Crystal  Case  Theory  Kinetic energy of P along the surface normal at t = 9.49 fs [eV]  Kinetic energy of P along the surface normal at t = 18.42 fs [eV]  Kinetic energy of P along the surface normal at t = 28.58 fs [eV]  Kinetic energy of P along the surface normal at t = 42.19 fs [eV]  Kinetic energy of P along the surface normal at t = 57.36 fs [eV]  Kinetic energy of P along the surface normal at t = 79.19 fs [eV]
pristine (110) facet of InP  recoil ejection of P from the surface, PKA: P, 3 P-In bonds to the surface, depth 0.01 Å below the highest atom, recoil energy 7.278 eV at polar angle 25° from the outward normal, random unblocked azimuth, 1.47 nm² cell, 0 K, single MD trajectory  r2SCAN molecular dynamics  5.31  4.15  2.91  1.93  1.22  0.62